DFT results

formula	space group	case	theory	remark	result
diamond cubic Si	Fd-3m	interstitial K	r2SCAN meta-GGA	may be far off, from a poor partition	net atomic charge of K from Bader analysis, defect charge state +1 0.50 e
ferroelectric orthorhombic ZrO2	-	K at an interstitial site (K_i)	r2SCAN meta-GGA	-	net atomic charge of K from Bader analysis, defect charge state +1 0.71 e
B-Ta2O5	-	substitutional K on the Ta site (KTa)	r2SCAN meta-GGA	this charge state isn't settled	net atomic charge of K from Bader analysis, defect charge state +4 0.87 e; net atomic charge of K from Bader analysis, defect charge state +1 0.86 e; net atomic charge of K from Bader analysis, defect charge state -1 0.85 e; net atomic charge of K from Bader analysis, defect charge state -4 0.82 e
bixbyite In2O3	-	substitutional K on the In site (KIn), at the 8a Wyckoff position with 6 O nearest neighbours, average distance 2.18 Å	r2SCAN meta-GGA	this charge state isn't settled	net atomic charge of K from Bader analysis, defect charge state +3 0.82 e; net atomic charge of K from Bader analysis, defect charge state +1 0.81 e; net atomic charge of K from Bader analysis, defect charge state 0 0.82 e; net atomic charge of K from Bader analysis, defect charge state -2 0.80 e
tetragonal BaTiO3	-	substitutional K on the Ba site (KBa)	r2SCAN meta-GGA	the perfect host is probably unstable at 0 K	net atomic charge of K from Bader analysis, defect charge state -1 0.83 e
α-Si3N4	-	K at an interstitial site (K_i)	r2SCAN meta-GGA	-	net atomic charge of K from Bader analysis, defect charge state +1 0.75 e
ZnInGaO4	R3m	substitutional K on the In site (KIn)	r2SCAN meta-GGA	-	net atomic charge of K from Bader analysis, defect charge state -2 0.79 e
ZrSiO4	I41/amd	K at an interstitial site (K_i)	r2SCAN meta-GGA	-	net atomic charge of K from Bader analysis, defect charge state +1 0.71 e; net atomic charge of K from Bader analysis, defect charge state 0 0.63 e
ferroelectric orthorhombic HfO2	-	K at an interstitial site (K_i)	r2SCAN meta-GGA	the guest may have taken a host atom's site; this charge state isn't settled	net atomic charge of K from Bader analysis, defect charge state -3 0.76 e
α-GeTe	R3m	substitutional K on the Ge site (KGe)	r2SCAN+rVV10	-	net atomic charge of K from Bader analysis, defect charge state -1 0.73 e